Simulation summary

We ran r²SCAN on an AlGa$_{2}$P$_{2}$Sb(010) slab in Cm (4.0 Å slab) and found that its γ$_{surf}$ is 0.61 J/m^2.